We ran PBEsol on α-GaN ((11-20)-plane biaxial strain: +3%, cell clamped out of plane) and found that its strain energy per atom is 25.19 meV per atom.
When NbReSe2Te2 [#156] is calculated with vdW-DF-cx, the magnetic moment is 0.00 μB per atom.
When a two-dimensional structure of BiSb5Se3Te6 is calculated with PBE, the computed minimum direct band gap is 0.917 eV.
We ran PET-OMat-S (machine-learned potential) on a sheet of FeCl2 and found that its formation energy per atom is -0.90 eV atom⁻¹.
We ran PET-OMAD-S (machine-learned potential) on InGa2As3 [#119] (+1.2% biaxial strain parallel to (001)) (remark: without LO-TO splitting) and found that its highest Γ-point phonon frequency is 242 cm-1.
We ran PBEsol on C15 ZrV2 [#227] and found that its N(E) within ~0.2 eV of E_F is 1.867 states/eV per atom.
We ran PBEsol on Al3PAsSb [#44] and found that its hole conductivity effective mass (directional harmonic mean) is 0.247 m₀.
When NiGa4 [#139] is calculated with PET-OMat-S (machine-learned potential), the maximum zone-centre vibrational frequency of the computational cell is 245.2 cm-1.
When NbMo3N4 [P-6m2] (+1% biaxial strain in the (0001) plane, other dimensions held) is calculated with PBE, the average nearest-neighbor distance is 2.201 Å, the distance from molybdenum to the closest atom in its first coordination shell is 2.195 Å and the largest Mo–ligand distance in the first coordination shell is 2.201 Å.
We ran HSE06 on a sheet of CdMnCl4 (+2.4% biaxial strain in its plane) and found that its VBM depth below vacuum is 7.92 eV.
In experiments on TiO2 (phase not stated), the formation enthalpy is -3.264 eV/atom (298 K). We ran vdW-DF-C09 on cubic TiO2 [#225] and found that its formation energy per atom is -3.17 eV atom⁻¹.
We ran r2SCAN+rVV10 on CrVS4 [P-6m2] and found that its N(E) within ~0.2 eV of E_F is 0.144 states/eV per atom, its spin polarization ratio near the Fermi energy is -41.13 % and its maximum atom-resolved spin moment is 0.925 μB.